Hf2As [P31m], Pb substituting for As (site 1 of 2), 1 in 9 / optPBE-vdW / energy of substitution 2.82 eV
(10-10)-oriented Ba6PtNi surface [#163], film thickness 13.2 Å / r2SCAN meta-GGA / WF 2.28 eV